DFT results

Within revTPSS, Zr3VC2N2 (C2/m) is found to have a density of states within about 0.4 eV of the Fermi level of 0.355 states/eV per atom.